DFT results

## γ′-tetracobalt nitride, (001) biaxial strain, ε = +1.6%
rVV10 results
net magnetic moment: 1.27 μB per atom